formula  space group  case  method  result
Sn3Pt2S7Se3  P3m1  -  r2SCAN+D3(BJ)  theoretical bandgap energy 0.52 eV
CoPd4  No. 87  spins alternating (110) planes  r2SCAN meta-GGA  magnetic moment 0.00 μB per atom
V3Cr2Al  No. 123  -  PET-OMat-S (machine-learned potential)  lowest optical phonon frequency at Γ (imaginary shown as negative) 88.26 cm^-1
WOs2Ga  No. 123  -  RPA@r2SCAN  ΔEf 0.02 eV per atom
Ga5NAs3P  R3m  -  HSE06 hybrid DFT  theoretical bandgap energy 0.00 eV
SrBi2S6  No. 162  -  DFT (PBEsol)  ΔEf -0.29 eV per atom
Sr2Sc2O5  No. 123  -3% uniaxial strain along [100], other dimensions held  r2SCAN meta-GGA  strain energy 7.739 meV per atom; uniaxial stress (tension positive) -5.276 GPa
Cs3Au2I  P4/mmm  -  r2SCAN meta-GGA  theoretical lowest direct band-gap energy E_dir 2.559 eV